Within DFT-PBEsol, the Br_Cl defect in VH4O2Cl2 (C2/m, #12) (1 in 10) (remark: not the ground state) is found to have a net spin magnetic moment per cell of 15 μB and a maximum site-projected spin moment of 2.312 μB.
Within r2SCAN+D3(BJ), the In_Sn defect (site 2 of 2) in ZrTaSn2S8 (P2/m, #10) (1 in 4) is found to have a lattice parameter a of 6.254 Å, a unit cell dimension b of 3.592 Å, a unit-cell edge length c of 11.51 Å, an average bond length at the dopant site (6 nearest neighbors) of 2.584 Å and a relative change in volume per atom of -1.324 %.
Within DFT-r2SCAN, HfFe2Ge (Fm-3m, #225) is found to have a directionally averaged hole effective mass (harmonic mean) of 0.328 mₑ, a Voigt–Reuss–Hill shear modulus of 124.7 GPa, an E_Hill of 313.5 GPa, an elastic stiffness c11 of 387.7 GPa and an elastic stiffness c12 of 128.2 GPa.
Within DFT-HSE06, a (11-20)-cut slab of FePt2Au (about 8 Å thick, with Li for the outermost Au) is found to have a DOS within ~0.2 eV of E_F of 0.313 states/eV per atom, a near-E_F spin polarization of -36.46 % and a maximum site-projected spin moment of 3.450 μB.
The (010) surface of CaYO2Cl (C2/m) (5.9 Å film) was studied in DFT-HSE06, where its E_vac − E_CBM equals 1.31 eV.
Zn2ZrF8 (C2/m, #12) was studied in PET-MAD-S 1.6 (machine-learned potential), where its atomic volume equals 12.7 Å3/atom.
Within r2SCAN+SOC, the neutral Rh_i defect in LaRh2CoGa4 (R-3m, #166) (32-atom cell, from the pure elements) (remark: doubtful: it includes the strain energy of another functional's geometry) is found to have a formation enthalpy of 0.46 eV.
A two-dimensional crystal of GaAlSe3 was studied in DFT-HSE06, where its valence band maximum below the vacuum level equals 6.83 eV.
Within DFT-HSE06, the (10-10) surface plane of Ti3Pd3Ge2Si (P-62m, #189) (11.3 Å film) is found to have a calculated band-gap energy of 0.00 eV.
Ir2B3 (P6_3/mmc, #194) was studied in PET-OMat-S (machine-learned potential), where its Voigt–Reuss–Hill shear modulus equals 74.49 GPa, its E_Hill equals 204.9 GPa, its elastic stiffness c11 equals 298.2 GPa, its elastic stiffness c12 equals 210.8 GPa, its elastic stiffness c13 equals 263.0 GPa and its elastic stiffness c33 equals 583.9 GPa.
Au substituting for Cu (site 1 of 3) in Mg2YCu9 (R-3m) (11.1% Au) was studied in OFR2, where its DOS within ~0.4 eV of E_F equals 0.437 states/eV per atom.
The (010) surface of Mg2LaPt (Cmcm) (10.3 Å film) was studied in DFT-PBEsol, where its workfunction equals 2.79 eV.